Calculated properties

At the SCAN level, A15 Cr3Ge shows an electronic density of states near the Fermi level (within about 0.2 eV) of 0.744 states/eV per atom. According to r²SCAN+SOC, FrOsF6 (R-3) has a largest local spin magnetic moment μ_spin of 2.214 Bohr magnetons and a largest orbital moment magnitude on any atom of 0.101 Bohr magnetons. According to PBEsol+DMFT, Sc2RuAl (P4/mmm) (pressurized to 1.5 GPa) has a maximum dynamically screened moment of a d shell in the paramagnetic state of 0.000 Bohr magnetons, a max. d-shell μ_inst of 1.446 Bohr magnetons and a quasiparticle mass enhancement 1/Z of 1.024. According to r²SCAN, Li2CdGeBr6 (R3) has a formation energy per atom of -1.26 eV atom⁻¹.